Calculated properties

| compound | symmetry | case | functional | remark | result |
|---|---|---|---|---|---|
| Ru (0001), bare | - | reaction [C2H5S]* + Ru(EtCp)2 → EtCp* + [C2H5S]Ru(EtCp) (Ru(EtCp)2 = bis(ethylcyclopentadienyl)ruthenium) at a full inhibitor layer of ethanethiol (bound by EtSH → C2H5S* + ½ H2; 6.3 per nm²), 1.57 nm² cell | r2SCAN+rVV10 | not checked against measurements; a structure isn't fully relaxed; an inhibitor lifts off the surface, over an unknown barrier; from a constrained structure, not a true saddle | transition-state energy (relative to the separated reactants) 5.39 eV; activation barrier (from the adsorbed state) 6.10 eV |
| Cu (111), bare | - | reaction Ru(dmbd)(CO)3 → Ru(dmbd)(CO)2* + CO* (Ru(dmbd)(CO)3 = tricarbonyl(2,3-dimethylbutadiene)ruthenium) at a full inhibitor layer of butylphosphonic acid (bound by BuPO3H2 → PC4H10O3* + ½ H2; 5.4 per nm²), less one molecule per cell,, 1.48 nm² cell, gas at 10 Pa | transition-state theory on rev-vdW-DF2//r2SCAN+rVV10 | not checked against measurements; a higher saddle may lie on the way; from a constrained structure, not a true saddle; the inhibitors move aside, over an unknown barrier; the product can fall back, so it assumes a further step that takes 1 s; the reference layer relaxed to a lower form; the top may be a constrained point on the way into the layer; with estimated vibrations | log10 of the net rate per site in s⁻¹, ignoring competing reactions (150 °C) -37.5; log10 of the net rate per site in s⁻¹, ignoring competing reactions (250 °C) -33.5; log10 of the net rate per site in s⁻¹, ignoring competing reactions (350 °C) -30.8 |
| (0001)-oriented α-Al$_{2}$O$_{3}$ with its surface hydroxylated to 15.3 bridging OH per nm² | - | N atom (in C4H12NSi; bonded to 2 C and Si; accepting an H bond from O) of the adsorbed product of the step O-H* + SiH2(NEt2)2 → O-SiH2(NEt2)* + HNEt2, coverage 0.73 per nm² | PBEsol ΔSCF on r2SCAN+rVV10 geometries | not checked against measurements; the product may have lower forms | core-level N 1s binding-energy shift (relative to N bonded to 2 C and Si in gaseous SiH2(NEt2)2) -0.74 eV |
| BN | F-43m | interstitial Fe, charge +2, no free-carrier scattering | PBEsol (partly with r2SCAN force constants) + T-matrix and Boltzmann transport | the same calculation in r2SCAN missed its lab check on dopants that give free carriers; the defect's scattering is probably a little low; from a small supercell, whose images affect the defect strongly; rough, as an atom is too loosely held to be harmonic | threshold defect concentration (lowering the lattice thermal conductivity at 300 K by 10%) 1.5e+18 cm⁻³; threshold defect concentration (lowering the lattice thermal conductivity at 300 K by 50%) 1.9e+19 cm⁻³ |
| polar orthorhombic (Pca21) ZrO2 | - | (111) film at -3% biaxial strain, single domain, axis 1 the long one and 3 along the polarization as counted from fluorite | r2SCAN+rVV10 | not checked against measurements | elastic constant C44 92 GPa; elastic constant C55 103 GPa; elastic constant C66 141 GPa |
| cubic BAs | F-43m | interstitial Si | DFT-HSE06 | a lower state may be missing; this method missed its lab check | transition level above valence band (+2/0) 0.89 eV; transition level below conduction band (+2/0) 0.93 eV; transition level above valence band (0/-1) 1.52 eV; transition level below conduction band (0/-1) 0.31 eV |
| α-cristobalite SiO$_{2}$(101) with 4.9 Q³ silanols/nm² | - | C atom (in C6H16MoN3; bonded to N and 3 C) of the adsorbed product of the step O-Mo(NtBu)2(NMe2)* → O-Mo(NtBu)(NMe2)(NH)* + Me2C=CH2 (earlier: Mo(NtBu)2(NMe2)2 binds at O-H and loses NMe2 as HNMe2), coverage 0.61 per nm² | r2SCAN+rVV10 | the product may have lower forms | bond length C-N 1.44 Å; bond length C-C 1.53 Å; height above the adsorbate-free surface's top heavy atom 2.8 Å |
| hydrogenated amorphous silicon carbonitride (a-SiCN:H, 21 at.% H, Si$_{46}$N$_{32}$C$_{26}$H$_{28}$ cell) | - | one CH4 molecule, at one cell's bottleneck, in a ring of 7 Si, 2 C and 5 N atoms, centred 0.42 Å from the nearest atom of the undisturbed glass, closest contact H to Si 1.86 Å | r2SCAN on r2SCAN+rVV10 geometries | not checked against measurements; the glass is a bond-switching model; bonds of the glass change; for the intact gas, which may also react with the glass | barrier to permeation (highest point of the easiest path through the glass, relative to the free gas) 7.03 eV; barrier to diffusion (highest point of the easiest path through the glass, relative to the lowest site) 6.83 eV |
| gaseous S(OMe)2⁺ | - | doublet, cation of: dimethoxosulfur | ωB97X-D3(BJ) | - | shortest S-O distance (center to ligand) 1.532 Å; longest S-O distance (center to ligand) 1.558 Å; O-S-O angle 104 degrees |
| monoclinic (P21/c) ZrO2 with Sr on 6.25% of the cation sites and compensating vacancies on 3.12% of the O sites, with the dopants filling adjacent cation planes in turn, normal to the polar phase's c axis | - | stress-free, Zr30Sr2O62 cell | HSE06 on r2SCAN+rVV10 geometries | not checked against measurements | highest filled level relative to the polar Pca21 phase's (aligned at the anions) 0.01 eV; lowest empty level relative to the polar Pca21 phase's (aligned at the anions) 0.12 eV |
| NH$_{2}$/NH-terminated amorphous Si$_{3}$N$_{4}$ (4.3 NH$_{2}$/nm², 4.3 NH/nm²) | - | reaction N-H* + Hf(NMe2)4 → N-Hf(NMe2)3* + HNMe2 (Hf(NMe2)4 = tetrakis(dimethylamido)hafnium) at a full inhibitor layer of 2,2,6,6-tetramethyl-3,5-heptanedione (enol) (bound by Hthd + NH2* → C11H19O2* + NH3; 1.7 per nm²), 1.16 nm² cell, gas at 10 Pa | transition-state theory on HSE06-D3(BJ)//r2SCAN+rVV10 | not checked against measurements; from a constrained structure, not a true saddle; its edge-sharing tetrahedra may be unusually reactive; one patch of a glass that a learned potential made; the slab has a lower form; with estimated vibrations | Arrhenius activation energy of the reaction from the adsorbed state (250 °C) 6.17 eV; log10 of the rate constant of the reaction from the adsorbed state in s⁻¹ (250 °C) -50.9; log10 of the reaction probability per collision (250 °C) -64.4 |
| non-crystalline Ga$_{2}$O$_{3}$ | - | Ga atom (with a share of the trapped electrons; neighbours O at 1.90, 1.90 and 1.93 Å; nearest metal Ga at 2.60 Å; 1.36 Å from the defect) at an O vacancy (charge 0; the missing O was bonded to 3 Ga; nearest metals Ga at 1.4 Å, Ga at 1.6 Å, Ga at 2.1 Å, Ga at 3.0 Å and Ga at 3.4 Å) | LAK ΔSCF on r2SCAN geometries | not checked against measurements; a learned potential made the glass | core-level Ga 2p binding-energy shift (relative to its element's mean in the defect-free film) -0.33 eV |
| CF$_{2}$ adsorbed on OH-terminated amorphous HfO$_{2}$ (6.7 OH nm⁻²) | - | coverage 0.84 per nm², intact | HSE06-D3//r2SCAN+rVV10 | not checked against measurements; partly dissociated, with a bond stretched by over 18%; one small patch, and a learned potential made the glass; at best metastable, as a reacted form is lower in r2SCAN+rVV10; a bond of the surface opens | adsorption energy (negative if bound) -1.65 eV |
| clean Ge(001)-2×1 | - | reaction BH3(g) → BH2* + H* (dissociative adsorption) at the two atoms of one dimer (bare Ge and bare Ge), 2.56 nm² cell | rev-vdW-DF2//r2SCAN+rVV10 | r2SCAN+rVV10 missed its lab check on barriers; other bonds change too | reverse barrier 0.21 eV |
| Mo(110) surface alloy with 25 at.% Pb in the outermost layer | - | - | DFT-PBEsol | the added element's arrangement is assumed | work function 4.31 eV |
| Cl on O's site in amorphous Ga-Zn oxide (Ga:Zn = 1:1) | - | at an O site originally bonded to Ga at 1.83 Å, Ga at 1.84 Å, Zn at 1.98 Å, Fermi level at the conduction band minimum, against ½Cl2 and ½O2 | DFT-r2SCAN | a learned potential made the glass; not checked against measurements; one site in one model | formation energy (charge +1) 2.53 eV |
| indium gallium zinc oxide | R3m, #160 | Si replacing Ga, ordered model, charge +1, no free-carrier scattering, 1e20 defects/cm³, averaged over directions | r2SCAN + T-matrix and Boltzmann transport | this method missed its lab check on dopants that give free carriers; the defect's scattering is probably a little low; the real, disordered material conducts heat much less well | lattice thermal conductivity at 300 K (with only the defect's force-constant change) 23.7 W/(m K) |
| reaction Ru(tmm)(CO)* → Ru(CO)* + tmm* on Ru/Si-terminated CsCl-type RuSi(110) | - | tmm: trimethylenemethane | optB88-vdW//rev-vdW-DF2 | the same calculation in rev-vdW-DF2 missed its lab check; the barrier may be too low, as DFT didn't follow the whole path; DFT didn't follow the whole path | activation barrier from the adsorbed reactant 1.80 eV |
| hcp calcium | - | (10-10) top surface, current along [-12-10], single crystal with fully diffuse surfaces | r2SCAN + a Boltzmann size-effect model | not checked against measurements | square-wire resistivity at 295 K (5 nm wide) 44.3 μΩ cm; square-wire resistivity at 295 K (10 nm wide) 26.7 μΩ cm; square-wire resistivity at 295 K (20 nm wide) 17.7 μΩ cm |
| antipolar orthorhombic (Pbca) ZrO2 with Sb on 12.5% of the cation sites and compensating vacancies on 3.12% of the O sites | - | stress-free, one quasi-random Zr28Sb4O62 cell | r2SCAN+rVV10 | not checked against measurements | shortest edge of the pseudocubic cell 5.080 Å; middle edge of the pseudocubic cell 5.136 Å; longest edge of the pseudocubic cell 5.272 Å |
| inward diffusion of H at the Co/Si-terminated CoSi(100) surface | - | 1.3 H atoms/nm², from its most stable site on the surface to that up to 2.15 Å deep | RPBE on rescaled rev-vdW-DF2 geometries | not checked against measurements | overall barrier (without zero-point energy) 0.97 eV |
| perovskite SrTiO$_{3}$:Hf (1 Hf_Ti per 4 f.u.) | - | (001) film clamped to the lattice of SrVO3, space group P4 | r2SCAN+rVV10 | not checked against measurements; for one orientation of the dopants | largest displacement of O from its ideal site 0.45 Å |
| gas-phase reaction BiH2(SMe) → BiH + MeSH | - | - | CCSD(T)//PBE0-D3(BJ) | not checked against measurements; spin-orbit coupling is treated only roughly | reaction enthalpy at 298 K 49.2 kJ/mol |
| gas-phase dissociative ionization e⁻ + 2-C5F8 → CF3CFCCCF3⁺ + F + 2 e⁻ | - | parent molecule: octafluoro-2-pentyne | PBE0-D3(BJ)//ωB97X-D3(BJ) | - | thermochemical threshold energy at 0 K 13.54 eV |
| Si substituting for Ti at the metastable form of the coincidence interface of C54 TiSi2(001) with N-terminated wurtzite AlN(000-1) | - | one antisite atom per 0.79 nm², matched at 4:9 surface cells, rotated by 0.1°, AlN strained by 2.5% and 1.9%, with a the shortest axis and c the longest | DFT-r2SCAN | this method missed its lab check; an idealized interface, with no sites tried inside the AlN; the clean interface may be only metastable; the conductor would break within itself first; includes a transfer of charge that parted faces wouldn't have | Rice-Wang change in the work of separation per antisite atom (negative if embrittling) (antisite atom on the AlN fracture surface) -3.34 eV; change in the work of separation per area (antisite atom on the AlN fracture surface) -0.68 J/m² |
| amorphous In-Ga-Zn oxide (In:Ga:Zn = 3:1:2) | - | Ga atom (bonded to 4 O; 3.91 Å from the defect) at interstitial H (charge +1; as a hydroxyl; nearest metals Zn at 2.3 Å, Zn at 2.4 Å, In at 2.6 Å, In at 2.6 Å and In at 2.8 Å) | LAK on r2SCAN geometries | such values missed their lab check; a learned potential made the glass | quadrupole coupling C_Q of ⁷¹Ga -19.2 MHz |
| unimolecular decomposition of the free Si(O)H$_{2}$ cation to O + SiH$_{2}$⁺ | - | - | ωB97M-V//ωB97X-D3(BJ) | not checked against measurements; the ion is at best metastable | dissociation energy at 0 K 4.80 eV |
| the reaction Al(CH3CH(CH2)CH3)2Cl* → Al(CH3CH(CH2)CH3)Cl* + CH3CH(CH2)CH3* on Al/Rh-terminated RhAl(110) | - | - | harmonic transition-state theory on RPBE//rev-vdW-DF2 | - | log10 of the backward rate constant in s⁻¹ (300 °C, per site at unit coverages) 6.4; log10 of the reaction probability per collision from the gas (300 °C) -7.2 |
| TiN(100)-supported Ta_2 cluster (bare support) | - | lowest form found, unreacted with the surface | r2SCAN+rVV10 | this method missed its lab check; the program warned about an electronic state | binding energy per atom against isolated adatoms (positive if bound) 1.25 eV; energy to detach one atom as an isolated adatom 2.49 eV; energy per atom relative to the bulk metal 2.88 eV; binding energy per atom against free atoms (positive if bound) 5.42 eV |
| AlMe2Cl adsorbed on Pt(111), with a quarter layer of O in fcc hollows (2×2) | - | coverage 0.94 per nm², intact | vdW-DF2 | not checked against measurements; at best metastable, as a reacted form is lower in r2SCAN+rVV10 | adsorption energy (against half a free [AlMe2Cl]2 molecule) -0.87 eV |
| gaseous AlOCl | - | name: chlorooxoaluminium | binary-encounter-Bethe (BEB) theory on Hartree-Fock orbitals with an ωB97M-V threshold | not checked against measurements | total electron-impact ionization cross section at 12 eV 0.365 Å²; total electron-impact ionization cross section at 15 eV 1.14 Å²; total electron-impact ionization cross section at 20 eV 2.91 Å²; total electron-impact ionization cross section at 30 eV 5.24 Å²; total electron-impact ionization cross section at 50 eV 7.12 Å²; total electron-impact ionization cross section at 70 eV 7.51 Å² |
| a Ga vacancy near the interface of Al2O3 on GaN(0001) | - | 1.6 Å into the GaN from interface 2, the N face, (000-1), of GaN against Al2O3, at a site bonded to 4 N, Fermi level at the VBM of GaN, against α-Ga | HISS | one site in one model; not converged with the cell's size; a hybrid's energy for a metal is a doubtful reference; not checked against measurements | formation energy (charge -3) 14.83 eV |